Calculated properties

[r²SCAN+rVV10] BiScIn2S6 (space group P21/m), spin-paired calculation: ρ = 5.16 g/cm^3, cohesive energy = 4.06 eV/atom
[DFT (r2SCAN)] Y6Al2N (space group Fm-3m): ρ = 4.50 g/cm^3, energy above the convex hull of competing phases = 76 meV atom⁻¹, cohesive energy = 4.70 eV/atom, electronic DOS g(E_F) = 0.84 per eV per atom
[DFT-PBEsol] LiZr3In4 (space group P4/mmm): ρ = 7.56 g/cm^3, energy above the convex hull of competing phases = 3 meV atom⁻¹, electronic DOS g(E_F) = 0.56 per eV per atom
[DFT (r2SCAN)] HfRuSi (space group P-62m): ρ = 10.98 g/cm^3, cohesive energy = 6.76 eV/atom, electronic DOS g(E_F) = 0.385 per eV per atom
[DFT (r2SCAN)] ordered Ge0.5Si0.5O2 (space group P3121): ρ = 3.50 g/cm^3, energy above the convex hull of competing phases = 41 meV atom⁻¹, cohesive energy = 5.70 eV/atom
[r²SCAN+rVV10] SrMg2P2 (space group P-3m1): ρ = 2.87 g/cm^3, energy above the convex hull of competing phases = -131 meV atom⁻¹, cohesive energy = 3.70 eV/atom
[rev-vdW-DF2] copper(I) tetracyanoborate (CuBC4N4) (space group P-43m): ρ = 1.88 g/cm^3, energy above the convex hull of competing phases = 498 meV atom⁻¹; vs measured: density 1.94 g/cm³ (experimental density, not X-ray)
[DFT (r2SCAN)] ZrNi4P2 (space group P42/mnm): ρ = 7.64 g/cm^3, energy above the convex hull of competing phases = -20 meV atom⁻¹, cohesive energy = 5.29 eV/atom, electronic DOS g(E_F) = 0.82 per eV per atom
[DFT (r2SCAN)] Ba4Ir3O10 (space group P21/c): ρ = 8.38 g/cm^3, energy above the convex hull of competing phases = -7 meV atom⁻¹, cohesive energy = 5.38 eV/atom, electronic DOS g(E_F) = 0.24 per eV per atom
[r²SCAN+rVV10] SbAsSe3 (space group Pnma): ρ = 5.57 g/cm^3, energy above the convex hull of competing phases = 13 meV atom⁻¹, cohesive energy = 2.98 eV/atom
[r²SCAN+rVV10] SbB3O6 (space group C2): ρ = 3.88 g/cm^3, energy above the convex hull of competing phases = -23 meV atom⁻¹, cohesive energy = 6.16 eV/atom
[DFT (r2SCAN)] spinel magnesium indium sulfide: ρ = 4.03 g/cm^3, energy above the convex hull of competing phases = -10 meV atom⁻¹, cohesive energy = 3.66 eV/atom; vs measured: density 4.132 g/cm³ (spinel, X-ray density)
[revTPSS] manganese tetraboride (MnB4) (space group P21/c): ρ = 4.60 g/cm^3, electronic DOS g(E_F) = 0.03 per eV per atom; vs measured: MnB4 (C2/m): density 4.45 g/cm³ (X-ray density)
[DFT (r2SCAN)] MnP-type tungsten phosphide (space group Pnma): ρ = 12.28 g/cm^3, energy above the convex hull of competing phases = 32 meV atom⁻¹, cohesive energy = 6.07 eV/atom, electronic DOS g(E_F) = 0.37 per eV per atom; vs measured: density 12.06 g/cm³ (MnP type, direct density measurement)
[DFT (r2SCAN)] Ti3W2MoB4 (space group Amm2): ρ = 9.48 g/cm^3, energy above the convex hull of competing phases = 31 meV atom⁻¹, cohesive energy = 6.73 eV/atom, electronic DOS g(E_F) = 0.26 per eV per atom
[DFT (r2SCAN)] ordered AgI0.8Cl0.2 (space group R3m): ρ = 5.33 g/cm^3, energy above the convex hull of competing phases = 21 meV atom⁻¹, cohesive energy = 2.41 eV/atom
[r²SCAN+rVV10] Ac3Zn2Si4 (space group C2/m): ρ = 7.19 g/cm^3, energy above the convex hull of competing phases = -21 meV atom⁻¹, cohesive energy = 4.49 eV/atom, electronic DOS g(E_F) = 0.33 per eV per atom
[DFT (r2SCAN)] RhGeS (space group P21/c): ρ = 6.97 g/cm^3, energy above the convex hull of competing phases = 35 meV atom⁻¹, cohesive energy = 4.65 eV/atom
[DFT (r2SCAN)] Zr5Sn3O (space group P63/mcm): ρ = 7.74 g/cm^3, energy above the convex hull of competing phases = 13 meV atom⁻¹, cohesive energy = 5.71 eV/atom, electronic DOS g(E_F) = 0.55 per eV per atom
[DFT (r2SCAN)] ordered BeTe0.6Se0.4 (space group C2): ρ = 4.76 g/cm^3, energy above the convex hull of competing phases = 27 meV atom⁻¹, cohesive energy = 3.71 eV/atom
[DFT (r2SCAN)] ordered BeSn0.5Ge0.5P2 (space group I-4): ρ = 3.70 g/cm^3, energy above the convex hull of competing phases = 15 meV atom⁻¹, cohesive energy = 3.84 eV/atom
[r²SCAN+rVV10] Nowotny–Juza lithium zinc arsenide: ρ = 4.81 g/cm^3, energy above the convex hull of competing phases = -122 meV atom⁻¹, cohesive energy = 2.73 eV/atom; vs measured: density 4.58 g/cm³ (zincblende)
[r²SCAN+rVV10] ordered Mg0.4Cd0.6Se (space group I-4m2): ρ = 4.73 g/cm^3, energy above the convex hull of competing phases = 12 meV atom⁻¹, cohesive energy = 3.13 eV/atom
[DFT (r2SCAN)] tetragonal thallium indium ditelluride (space group I4/mcm): ρ = 6.99 g/cm^3, energy above the convex hull of competing phases = -72 meV atom⁻¹, cohesive energy = 2.75 eV/atom
[r²SCAN+rVV10] NaLi2ErI6 (space group C2): ρ = 4.66 g/cm^3, energy above the convex hull of competing phases = 5 meV atom⁻¹
[DFT (r2SCAN)] Zr4RhGa (space group I422): ρ = 7.47 g/cm^3, energy above the convex hull of competing phases = 12 meV atom⁻¹, cohesive energy = 5.72 eV/atom, electronic DOS g(E_F) = 0.69 per eV per atom
[DFT (r2SCAN)] L21 Co2MnSi: ρ = 7.66 g/cm^3, energy above the convex hull of competing phases = -72 meV atom⁻¹, cohesive energy = 4.83 eV/atom, electronic DOS g(E_F) = 0.28 per eV per atom
[DFT (r2SCAN)] orthorhombic yttrium chromite: ρ = 5.75 g/cm^3, energy above the convex hull of competing phases = -58 meV atom⁻¹, cohesive energy = 6.44 eV/atom; vs measured: density 5780 kg/m³
[DFT (r2SCAN)] Lu3Os3Ga8Sb (space group Pm-3m): ρ = 11.43 g/cm^3, energy above the convex hull of competing phases = 23 meV atom⁻¹, cohesive energy = 4.72 eV/atom, electronic DOS g(E_F) = 0.19 per eV per atom
[r²SCAN+rVV10] LiSb4Se7 (space group P-3m1): ρ = 5.70 g/cm^3, energy above the convex hull of competing phases = 26 meV atom⁻¹, cohesive energy = 3.04 eV/atom, electronic DOS g(E_F) = 0.30 per eV per atom
[DFT (r2SCAN)] CuSi (space group Immm): ρ = 5.52 g/cm^3, energy above the convex hull of competing phases = 128 meV atom⁻¹, cohesive energy = 4.20 eV/atom, electronic DOS g(E_F) = 0.24 per eV per atom
[DFT (r2SCAN)] K2Au7Cd12 (space group P-6): ρ = 9.76 g/cm^3, energy above the convex hull of competing phases = 9 meV atom⁻¹, cohesive energy = 2.07 eV/atom, electronic DOS g(E_F) = 0.40 per eV per atom